Computed values

near-interface indium vacancy in the Al2O3/As-terminated In0.5Ga0.5As(001) stack, 8.4 Å deep in In0.5Ga0.5As at the lower interface 2, As-terminated In0.5Ga0.5As(001)/Al2O3, 4 As neighbours | HSE06 hybrid DFT (remark: one site in one model; one charge is only metastable; this method missed its lab check) | vertical level above valence band of In0.5Ga0.5As (charge -2 to -3) 0.80 eV | relaxation energy after the vertical transition (charge -2 to -3) 0.21 eV | vertical level above valence band of In0.5Ga0.5As (charge -3 to -2) 0.44 eV | relaxation energy after the vertical transition (charge -3 to -2) 0.16 eV | mass-weighted displacement ΔQ between the charge states (-2/-3) 4.4 amu^½ Å